Simulation summary

compound	space group	system	method	remark	result
Hf₃TaS₃Se₅	-	Cl at the S position (site 3 of 3) in a sheet, 16.7% Cl substitution	DFT (PBE)	-	density of states within about 0.4 eV of the Fermi level 0.306 states/eV per atom
hexagonal NbSSe	P6̄m2	-	rev-vdW-DF2	doubtful	density of states within about 0.4 eV of the Fermi level 0.698 states/eV per atom
triclinic TaNb₂VO₈	P1̄	-	WC	-	density of states within about 0.4 eV of the Fermi level 0.495 states/eV per atom; spin polarisation near the Fermi level 32.12 %; largest spin moment on one atom 1.934 μB
Co3Ir	Pm-3m	-	DFT (PBE)	-	density of states within about 0.4 eV of the Fermi level 1.439 states/eV per atom; spin polarisation near the Fermi level -29.42 %; largest spin moment on one atom 1.600 μB; Drude plasma energy (mean over directions) 6.593 eV; resistivity times mean free path, ρλ (mean over directions) 4.831 10⁻¹⁶ Ω m²; energy of mixing from Ir and Co in the Fm-3m structure 34.22 meV/atom